DFT results

[r2SCAN+rVV10] TiSe (space group P-6m2): ρ = 6.22 g/cc, cohesion energy = 5.13 eV per atom, N(EF) = 0.167 per eV per atom
[r2SCAN+rVV10] MgBr2 (space group R-3m): total magnetic moment per atom = 0.00 μ_B/atom